DFT results

We ran r2SCAN ΔSCF on r2SCAN+rVV10 geometries on a Cl atom (bonded to 3 W of the surface) of reacted ClF3 (split into Cl (on W) and 3 × F (on W)) on bare W(110) slab (adsorbed at an areal density of 0.88/nm²) (remark: not checked against measurements; other products may be lower) and found that its chlorine 2p3/2 core-electron binding energy shift (ΔCEBE) from Cl bonded to 3 F in gaseous ClF₃, after addition of the work function of the surface without adsorbate is -8.24 eV, its initial-state Cl 2p3/2 binding energy shift (vs. Cl bound to 3 F in gaseous ClF₃, work function of the adsorbate-free surface added) is -4.28 eV and its final-state (FS) term of the Cl 2p3/2 CLS (ref. Cl bound to 3 F in ClF₃ gas, adsorbate-free surface WF added) is -3.96 eV. When a Cl atom (bonded to Si of the surface) of reacted Cl2 (split into CH3Cl (with CH3 from the slab, with no bond to the surface) and Cl (on Si)) on α-cristobalite SiO2(101) with 2.4 OSiMe3 and 2.4 OH per nm² (coverage 0.61 per nm²) is calculated with PBEsol ΔSCF on r2SCAN+rVV10 geometries (remark: not checked against measurements; one of several forms of this termination; other products may be lower), the ΔBE(Cl 2p3/2) vs. Cl bonded to Cl in Cl₂(g) is -3.53 eV. When a Cl atom (in Cl3Si; bonded to Si, and to Mo of the surface) of the adsorbed product of the step SiCl4 → SiCl3* + Cl* on bare Mo(110) slab (adsorbed at an areal density of 0.89/nm²) is calculated with RPBE ΔSCF on r2SCAN+rVV10 geometries (remark: not checked against measurements; the product may have lower forms), the Cl 2p3/2 XPS chemical shift referenced to Cl bonded to Si in the free SiCl₄ molecule after addition of the adsorbate-free surface's work function is -2.81 eV. When a Cl atom (in Cl4Si2; bonded to Si, and to Ru of the surface; Cl-Si 2.13 Å, Cl-surface Ru 2.55 Å) of reacted Si2Cl6 (split into Cl4Si2 (on O and Ru) and 2 × Cl (on Ru)) on Ru(0001)-(2×2) with 0.25 ML of O in hcp sites (adsorbed at an areal density of 0.99/nm²) is calculated with r2SCAN ΔSCF on r2SCAN+rVV10 geometries (remark: not checked against measurements; other products may be lower), the Cl 2p3/2 XPS chemical shift referenced to Cl bonded to Si in the free Si₂Cl₆ molecule after addition of the adsorbate-free surface's work function is -1.74 eV, the Cl 2p3/2 binding-energy shift excluding final-state relaxation, relative to Cl bound to Si in gaseous Si₂Cl₆ and aligned to the vacuum level by adding the adsorbate-free work function is 0.71 eV and the final-state effect on the Cl 2p3/2 core-electron binding energy shift from Cl bonded to Si in gaseous Si₂Cl₆, with energy scales aligned by adding the adsorbate-free surface's work function is -2.45 eV. We ran r2SCAN ΔSCF on r2SCAN+rVV10 geometries on a Cl atom (in Cl4Mo; bonded to Mo, and to Hf of the surface; Cl-Mo 2.61 Å, Cl-surface Hf 2.57 Å) of the adsorbed product of the step O-H* + MoCl5 → O-MoCl4* + HCl on HfO₂(1̄11) (monoclinic, hydroxylated, 2.3 terminal OH nm⁻² + 2.3 bridging OH nm⁻²) (adsorbed at an areal density of 0.76/nm²) (remark: not checked against measurements; the product may have lower forms) and found that its Cl 2p3/2 binding energy minus that of Cl bonded to H in gaseous HCl is -4.02 eV, its Cl 2p3/2 initial-state shift vs. H-bound Cl in HCl(g) is -1.19 eV and its final-state relaxation contribution to the Cl 2p3/2 chemical shift from chlorine bonded to hydrogen in the free HCl molecule is -2.83 eV. We ran PBEsol ΔSCF on r2SCAN+rVV10 geometries on a Cl atom (bonded to Si; one of 2 alike) of intact adsorbed Si2Cl6 on bare RuAl (110) substrate (adsorbed at an areal density of 1.00/nm²) (remark: not checked against measurements; at best metastable, as a reacted form is lower; a charge-transfer final state, so the main line may lie higher) and found that its Cl 2p3/2 XPS chemical shift referenced to Cl bonded to Si in the free Si₂Cl₆ molecule after addition of the adsorbate-free surface's work function is -1.23 eV. We ran PBEsol ΔSCF on r2SCAN+rVV10 geometries on a Cl atom (in Cl2HOZr; bonded to Zr; accepting an H bond from O; one of 2 alike) of the adsorbed product of the step O-ZrCl3* + H2O → O-ZrCl2(OH)* + HCl (earlier: ZrCl4 binds at O-H and loses Cl as HCl) on amorphous InGaZnO₄ surface with OH at an areal density of 6.9 nm⁻² (adsorbed at an areal density of 0.86/nm²) (remark: not checked against measurements; one small patch, and a learned potential made the glass; the surface is metastable, as it has a lower form; the product may have lower forms) and found that its Cl 2p3/2 binding energy minus that of Cl bonded to Zr in gaseous ZrCl₄ is -3.09 eV. When a Cl atom (bonded to Hf, and to Ga of the surface; one of 2 alike) of intact adsorbed HfCl4 on bare GaAs(110) (coverage 0.74 per nm²) is calculated with HSE06 ΔSCF on r2SCAN+rVV10 geometries (remark: not checked against measurements), the Cl 2p3/2 binding energy minus that of Cl bonded to Hf in gaseous HfCl₄ is -2.18 eV. We ran PBEsol ΔSCF on r2SCAN+rVV10 geometries on a Cl atom (bonded to Al of the surface; one of 4 alike) of intact adsorbed SnCl4 on bare NiAl (110) substrate (adsorbed at an areal density of 1.08/nm²) (remark: not checked against measurements; partly dissociated, with a bond stretched by over 18%; at best metastable, as a reacted form is lower) and found that its Cl 2p3/2 XPS chemical shift referenced to Cl bonded to Sn in the free SnCl₄ molecule after addition of the adsorbate-free surface's work function is -3.29 eV. We ran RPBE ΔSCF on r2SCAN+rVV10 geometries on a Cl atom (bonded to In, and to Si of the surface; one of 2 alike) of intact adsorbed InCl3 on bare CoSi2(111), ending in a Si-Co-Si trilayer (coverage 0.91 per nm²) (remark: not checked against measurements; at best metastable, as a reacted form is lower) and found that its Cl 2p3/2 XPS chemical shift referenced to Cl bonded to In in the free InCl₃ molecule after addition of the adsorbate-free surface's work function is -2.16 eV. We ran PBEsol ΔSCF on r2SCAN+rVV10 geometries on a Cl atom (in Cl4Mo; bonded to Mo, and to Al of the surface; Cl-Mo 2.55 Å, Cl-surface Al 2.23 Å) of the adsorbed product of the step MoCl5 → MoCl4* + Cl* on bare α-Al2O3(0001) (coverage 0.73 per nm²) (remark: not checked against measurements; the product may have lower forms) and found that its Cl 2p3/2 binding energy minus that of Cl bonded to H in gaseous HCl is -2.74 eV. When a Cl atom (bonded to Si of the surface; one of 2 alike) of reacted Cl2 (split into 2 × Cl (on Si)) on Si(100)-(2×1):F with F–Si–Si–F dimers (adsorbed at an areal density of 0.85/nm²) is calculated with r2SCAN ΔSCF on r2SCAN+rVV10 geometries (remark: not checked against measurements; other products may be lower), the ΔBE(Cl 2p3/2) vs. Cl bonded to Cl in Cl₂(g) is -2.51 eV, the Cl 2p3/2 core-level shift in the initial-state approximation (referenced to Cl bonded to Cl in gas-phase Cl₂) is -0.28 eV and the final-state effect on the chlorine 2p3/2 core-level shift from chlorine bonded to another Cl atom in an isolated Cl₂ molecule is -2.23 eV. We ran RPBE ΔSCF on r2SCAN+rVV10 geometries on a Cl atom (bonded to Hf; one of 2 alike) of intact adsorbed HfCl4 on Ir(111)-(2×2)-O (θ = 1/4, fcc sites) (adsorbed at an areal density of 0.98/nm²) (remark: not checked against measurements) and found that its Cl 2p3/2 XPS chemical shift referenced to Cl bonded to Hf in the free HfCl₄ molecule after addition of the adsorbate-free surface's work function is -2.51 eV. When a Cl atom (bonded to Ti) of intact adsorbed TiCl4 on bare NiSi (010) substrate (Pnma axes, b < a, c) (adsorbed at an areal density of 0.89/nm²) is calculated with r2SCAN ΔSCF on r2SCAN+rVV10 geometries (remark: not checked against measurements; the thin slab distorts; the surface is metastable, as it has a lower form; may be in another magnetic state; at best metastable, as a reacted form is lower), the Cl 2p3/2 XPS chemical shift referenced to Cl bonded to Ti in the free TiCl₄ molecule after addition of the adsorbate-free surface's work function is -3.32 eV, the Cl 2p3/2 binding-energy shift excluding final-state relaxation, relative to Cl bound to Ti in gaseous TiCl₄ and aligned to the vacuum level by adding the adsorbate-free work function is -0.54 eV and the final-state effect on the Cl 2p3/2 core-electron binding energy shift from Cl bonded to Ti in gaseous TiCl₄, with energy scales aligned by adding the adsorbate-free surface's work function is -2.78 eV. When a Cl atom (bonded to Ti of the surface) of the adsorbed product of the step MoO2Cl2 → MoO2Cl* + Cl* on pristine anatase TiO₂(101) (adsorbed at an areal density of 0.86/nm²) is calculated with r2SCAN ΔSCF on r2SCAN+rVV10 geometries (remark: not checked against measurements; the product may have lower forms), the Cl 2p3/2 binding energy minus that of Cl bonded to Mo in gaseous MoO₂Cl₂ is -3.39 eV, the Cl 2p3/2 initial-state shift vs. Mo-bound Cl in MoO₂Cl₂(g) is -1.78 eV and the final-state relaxation contribution to the Cl 2p3/2 chemical shift from chlorine bonded to molybdenum in the free MoO₂Cl₂ molecule is -1.61 eV. We ran r2SCAN ΔSCF on r2SCAN+rVV10 geometries on a Cl atom (in Cl4Ta; bonded to Ta) of reacted TaCl5 (split into Cl4Ta (on Si and Ti) and Cl (on Ti)) on bare C54-TiSi2(001) (coverage 0.64 per nm²) (remark: not checked against measurements; the thin slab distorts; the surface is metastable, as it has a lower form; other products may be lower) and found that its Cl 2p3/2 core-electron binding energy (CEBE) shift, with the work function of the surface without adsorbate added, vs. the mean CEBE of the inequivalent Cl atoms attached to Ta in an isolated TaCl₅ molecule is -3.41 eV, its initial-state part of the Cl 2p3/2 shift (relative to Cl bonded to Ta in gaseous TaCl5, the mean over its unlike such atoms, after adding the adsorbate-free surface's work function) is -1.22 eV and its final-state (screening) part of the Cl 2p3/2 shift (relative to Cl bonded to Ta in gaseous TaCl5, the mean over its unlike such atoms, after adding the adsorbate-free surface's work function) is -2.19 eV.